hybrid DFT (HSE06) gives a C_Al center in 2H-aluminum nitride (charge -2, spin 1/2, about Cs symmetry, nucleus: Al with 4 N at 1.89 to 1.98 Å and 1 C at 2.13 Å, 2.13 Å from the atom with the most spin, mean of 2 alike) (remark: this charge is never the stable one; the isotropic part lacks core polarization) a ²⁷Al isotropic hyperfine coupling constant of -11.7 MHz and a ²⁷Al anisotropic hyperfine constant b (A∥ = a + 2b) of 2.23 MHz.
DD-PBE0 on HSE06 geometries gives the H_i–Mg_Al complex in α-alumina [R-3c] (charge -1, spin 1/2, about C3 symmetry, nucleus: Al with 6 O at 1.83 to 2.02 Å, 3.65 Å from the atom with the most spin, mean of 3 alike) (remark: this charge is never the stable one; the isotropic part lacks core polarization) a ²⁷Al isotropic hyperfine coupling constant of 2.51 MHz and a ²⁷Al anisotropic hyperfine constant b (A∥ = a + 2b) of 0.51 MHz.